{"compound": "TlSbO2", "space_group": "#82", "method": "r²SCAN+rVV10", "magnetic moment per atom [μ_B/atom]": 0.00}
{"compound": "orthorhombic dimolybdenum carbide", "method": "DFT-r2SCAN", "atomic volume [Å³ per atom]": 12.4}
{"compound": "ZrMoRu2", "space_group": "#139", "method": "r²SCAN+rVV10", "magnetic moment per atom [μ_B/atom]": 0.00}
{"compound": "marcasite-type ruthenium diarsenide", "method": "DFT-HSE06", "calculated minimum vertical gap between the valence and conduction bands [eV]": 1.57}